First-principles data

With r2SCAN, we obtain for TbYCF2 [P3m1] (remark: 4f levels left out) a calculated E_gap of 1.38 eV.
Calculations on K3Tl3PtO8 [R-3m] with r2SCAN yield a calculated E_gap of 1.36 eV.
With r2SCAN, we obtain for VCr [Fd-3m] a calculated E_gap of 0.00 eV.
Calculations on ordered Sr0.5Ca0.5Ge2 [F-43m, cubic] with HSE06 yield a calculated E_gap of 0.27 eV.
Calculations on RbKSnS3 [P-1, triclinic] with HSE06 yield a calculated E_gap of 3.40 eV.
With r2SCAN, we obtain for TiV4Mo3 [P4/mmm, tetragonal] a calculated E_gap of 0.00 eV.
With HSE06, we obtain for ordered Mg0.2Cd0.8Se [R3m, rhombohedral] a calculated E_gap of 1.77 eV.
Calculations on Fr3CoF6 [P-1, triclinic] with HSE06 yield a calculated E_gap of 4.22 eV.
Calculations on Mg2Ag5Al3 [C2/m, monoclinic] with r2SCAN yield a calculated E_gap of 0.00 eV.
Calculations on ZrRh4In3 [I4/mmm, tetragonal] with r2SCAN yield a calculated E_gap of 0.00 eV.
With HSE06, we obtain for CsAgCeBr6 [P-31c, trigonal] a calculated E_gap of 1.90 eV.
With r2SCAN, we obtain for Ba2Sr2Zn3Si5 [P-6m2, hexagonal] a calculated E_gap of 0.00 eV.